Computed values

| formula | symmetry | system | functional | remark | result |
|---|---|---|---|---|---|
| transition state of the gas-phase oxidative addition Cu(hfac) + Si2H6 → Cu(SiH3)2(hfac) | - | singlet path, step 2 of 2; hfac: hexafluoroacetylacetonate | ωB97X-D3(BJ) | - | breaking Si–Si bond length 2.45 Å; MBO of the breaking Si–Si bond 0.66; Cu–Si separation for the bond created by the reaction 2.33 Å; MBO(Cu–Si) for the bond formed during the reaction 0.51 |
| CaGe₂ | P6₃mc, hexagonal | r2SCAN structure | r2SCAN+SOC + Boltzmann transport with a constant mean free path | the same calculation in r2SCAN missed its lab check; the mean Hall coefficient's sign depends on the scattering that is assumed | low-field ordinary Hall constant at 295 K for a field applied along the a direction (positive if hole-like) -82.7 ×10⁻¹⁰ m³/C; initial slope dρ_H/dB of the ordinary Hall resistivity at 295 K for B ∥ c (negative if electron-like) -50.1 ×10⁻¹⁰ m³/C; ordinary ⟨RH⟩ (295 K, B → 0, orientation average) -71.9 ×10⁻¹⁰ m³/C |